DFT results

RS-DDH run on Cs2LiAlCl6 (Fm-3m, #225), substitutional Cd impurity at the Al site (Cd_{Al}), 1 in every 4 substituted finished: maximum site-projected spin moment = 0.063 μB
r2SCAN+D3(BJ) run on Ba8AgAs5 (I-4, #82), substitutional Ge impurity at the As site (Ge_{As}) (site 1 of 2), Ge doping level: 20% (remark: doubtful: differences from other cells or methods may come from unequal k-meshes, smearings or other settings) finished: maximum site-projected spin moment = 0.272 μB
HSE06 run on MnAgIn2Se3S (Cm) finished: maximum site-projected spin moment = 4.360 μB
PBEsol0 run on delafossite LaCuO2 (R-3m, #166), substitutional vanadium impurity at the Cu site, 1 in every 8 substituted (remark: doubtful: differences from other cells or methods may come from unequal k-meshes, smearings or other settings) finished: maximum site-projected spin moment = 1.499 μB
HSE06 run on MnCo3 (11-20) (P-6m2, #187), 4.9 Å thick film (remark: doubtful: the cells may differ in a second way, such as a distortion that only some of them made, so their differences needn't come from the stated change) finished: maximum site-projected spin moment = 4.138 μB
LDA+U run on MnPd2O6 (P-31m) finished: maximum site-projected spin moment = 3.103 μB
PBEsol+SOC run on RbNiBr3 (P63/mmc, #194) (remark: not the ground state) finished: maximum site-projected spin moment = 1.361 μB, largest magnitude of the atomic orbital moment μL = 0.103 μB
sX-LDA run on Ni2GaO4 (I41/amd) finished: maximum site-projected spin moment = 1.741 μB